Task: estimate the r²SCAN result for Ba2CrN3 [Cmcm, No. 63].
Answer: mean Ba Bader volume 25.9 Å³, mean Cr Bader volume 8.3 Å³ and mean N Bader volume 17.1 Å³

Q: What does r²SCAN give for Fr2C2O4·H2O [C2/c, No. 15]?
A: The mean Fr Bader volume is 40.3 Å³, the mean H Bader volume is 2.0 Å³, the mean C Bader volume is 5.6 Å³ and the mean O Bader volume is 18.5 Å³.

Q: What does r²SCAN+rVV10 give for PbH3SBr3 [Cm, No. 8]?
A: The mean Pb Bader volume is 25.5 Å³, the mean H Bader volume is 5.0 Å³, the mean S Bader volume is 23.5 Å³ and the mean Br Bader volume is 39.8 Å³.

Task: estimate the r²SCAN result for Ta6RhIr5 [Immm, No. 71].
Answer: mean Ta Bader volume 13.0 Å³, mean Rh Bader volume 16.7 Å³ and mean Ir Bader volume 19.0 Å³

Task: estimate the r²SCAN+rVV10 result for CuHPO3·2H2O [P2_1/c, No. 14].
Answer: mean Cu Bader volume 9.4 Å³, mean H Bader volume 3.2 Å³, mean P Bader volume 3.7 Å³ and mean O Bader volume 15.0 Å³

Task: estimate the r²SCAN+U result for Ca2VWO6 [C2/m, No. 12].
Answer: mean Ca Bader volume 11.8 Å³, mean V Bader volume 8.7 Å³, mean W Bader volume 8.6 Å³ and mean O Bader volume 12.7 Å³

Task: estimate the r²SCAN+rVV10 result for La2YAs3 [I4/mmm, No. 139].
Answer: mean La Bader volume 22.3 Å³, mean Y Bader volume 16.8 Å³ and mean As Bader volume 35.3 Å³

Q: What does r²SCAN+U give for TlPuCl6 [R-3, No. 148]?
A: The mean Tl Bader volume is 33.1 Å³, the mean Pu Bader volume is 16.8 Å³ and the mean Cl Bader volume is 33.9 Å³.

Q: What does r²SCAN give for LaPd6Au6 [Immm]?
A: The mean La Bader volume is 20.2 Å³, the mean Pd Bader volume is 15.7 Å³ and the mean Au Bader volume is 19.6 Å³.

Task: estimate the r²SCAN result for FeCoPt2 [P4/mmm, No. 123].
Answer: mean Fe Bader volume 9.7 Å³, mean Co Bader volume 10.3 Å³ and mean Pt Bader volume 17.3 Å³

Q: What does r²SCAN give for ScGaGe [Cmcm, No. 63]?
A: The mean Sc Bader volume is 11.4 Å³, the mean Ga Bader volume is 20.0 Å³ and the mean Ge Bader volume is 23.2 Å³.

Task: estimate the r²SCAN result for TiV2Ir [Ama2, No. 40].
Answer: mean Ti Bader volume 9.8 Å³, mean V Bader volume 11.3 Å³ and mean Ir Bader volume 24.1 Å³

Q: What does r²SCAN give for Li3Sr2US6 [C2/m, No. 12]?
A: The mean Li Bader volume is 4.1 Å³, the mean Sr Bader volume is 18.7 Å³, the mean U Bader volume is 18.1 Å³ and the mean S Bader volume is 34.6 Å³.

Q: What does r²SCAN give for Lu3NiGa5 [P-62m]?
A: The mean Lu Bader volume is 15.2 Å³, the mean Ni Bader volume is 16.6 Å³ and the mean Ga Bader volume is 19.9 Å³.

Task: estimate the r²SCAN result for MnNi3Cu [C2, No. 5].
Answer: mean Mn Bader volume 10.5 Å³, mean Ni Bader volume 11.6 Å³ and mean Cu Bader volume 11.6 Å³

Task: estimate the r²SCAN+rVV10 result for UTeO5 [Pbcm].
Answer: mean U Bader volume 14.2 Å³, mean Te Bader volume 16.9 Å³ and mean O Bader volume 13.2 Å³